An As atom (bonded to 2 Ga at 2.52 Å and 2 In at 2.58 to 2.66 Å; 3.0 Å from the defect's centre; 6.8 Å into the In0.5Ga0.5As from the interface) at interstitial H (charge +1; 9.0 Å into the In0.5Ga0.5As from the interface) in a stack of Al2O3 on the As-terminated In0.5Ga0.5As(001) surface was studied in r2SCAN ΔSCF on HSE06 geometries (remark: atoms' shifts narrowly missed their lab check; one small model of the interface; the alloy is an ordered stand-in), where its defect-induced shift in the As 3d binding energy of the same atom equals 0.34 eV. Within HSE06 ΔSCF on r2SCAN geometries, the Cu_Ga–Te_As complex in zincblende AsGa (charge -1, atom: As with 1 Cu at 2.34 Å and 3 Ga at 2.42 Å, 2.3 Å from the defect) (remark: such values missed their lab check; one k-point can split like atoms by about 0.3 eV) is found to have an EB(As 3d) − EB(As 3d, perfect crystal) of -0.72 eV.